Simulation summary

When BaIn2TeSe3 [C2] (-1% biaxial strain in the (100) plane) is calculated with DFT (PBEsol), the elastic strain energy is 0.990 meV atom⁻¹ and the half-trace of the in-plane stress tensor (compression negative) is -0.506 GPa.
We ran DFT (PBEsol) on LaPbSbO6 [P312] (-1% biaxial strain in the (11-20) plane) and found that its elastic strain energy is 1.485 meV atom⁻¹ and its half-trace of the in-plane stress tensor (compression negative) is -1.616 GPa.
When Ag2CdSiSSe3 [Cm] (+2% biaxial strain in the (001) plane, other dimensions held) is calculated with r2SCAN meta-GGA, the elastic strain energy is 6.963 meV atom⁻¹ and the half-trace of the in-plane stress tensor (compression negative) is 2.163 GPa.
When rock-salt PbTe [Fm-3m] (+2.4% uniaxial strain along [111]) is calculated with r2SCAN+rVV10, the elastic strain energy is 2.474 meV atom⁻¹ and the σ_uniaxial (tensile > 0) is 1.004 GPa.
We ran PET-OMat-S (machine-learned potential) on RbSc2Cl7 [Cmmm] (+1.5% biaxial strain in the (001) plane) and found that its elastic strain energy is 3.225 meV atom⁻¹ and its half-trace of the in-plane stress tensor (compression negative) is 1.226 GPa.
When Ga4AlP4Sb [Imm2] (-3% biaxial strain in the (001) plane) is calculated with MACE-MPA-0 (machine-learned potential), the elastic strain energy is 13.98 meV atom⁻¹ and the half-trace of the in-plane stress tensor (compression negative) is -3.331 GPa.
We ran optPBE-vdW on ordered AlP0.5Sb0.5 [P-4m2] (+1% biaxial strain in the (110) plane) and found that its elastic strain energy is 1.494 meV atom⁻¹ and its half-trace of the in-plane stress tensor (compression negative) is 0.956 GPa.
When Mg2Zn2S3Se [Pm] (+1.6% uniaxial strain along [010]) is calculated with DFT (PBEsol), the elastic strain energy is 1.109 meV atom⁻¹ and the σ_uniaxial (tensile > 0) is 1.019 GPa.
When GaAlPAs [R3m] (-1% uniaxial strain along [0001]) is calculated with rSCAN, the elastic strain energy is 1.047 meV atom⁻¹ and the σ_uniaxial (tensile > 0) is -1.540 GPa.
We ran r2SCAN meta-GGA on CoPd3 [P4/mmm] (+2% biaxial strain in the (001) plane, other dimensions held) (remark: doubtful) and found that its elastic strain energy is 15.30 meV atom⁻¹.
We ran r2SCAN meta-GGA on Na2AgCl3 [Immm] (-1% biaxial strain in the (001) plane) and found that its elastic strain energy is 0.733 meV atom⁻¹ and its half-trace of the in-plane stress tensor (compression negative) is -0.544 GPa.
When MoSi2-type Au2Al [I4/mmm] (-1% biaxial strain in the (001) plane) is calculated with EAM (force field), the elastic strain energy is 0.569 meV atom⁻¹ and the half-trace of the in-plane stress tensor (compression negative) is -0.454 GPa.
We ran PET-OMat-S (machine-learned potential) on KAsF6 [R-3] (+1.5% uniaxial strain along [0001]) and found that its elastic strain energy is 0.275 meV atom⁻¹ and its σ_uniaxial (tensile > 0) is 0.373 GPa.
We ran r2SCAN meta-GGA on InAl2NAs2 [Imm2] (-2.25% biaxial strain in the (100) plane, other dimensions held) and found that its elastic strain energy is 14.60 meV atom⁻¹ and its half-trace of the in-plane stress tensor (compression negative) is -5.522 GPa.
When BaSbO3 [R-3] (-0.75% biaxial strain in the (11-20) plane) is calculated with DFT (PBEsol), the elastic strain energy is 0.830 meV atom⁻¹ and the half-trace of the in-plane stress tensor (compression negative) is -1.413 GPa.
When Ba2OTe [P4/nmm] (+1.5% shear strain between [001] and [100]) is calculated with DFT (PBEsol), the elastic strain energy is 0.225 meV atom⁻¹ and the σ_shear is 0.155 GPa.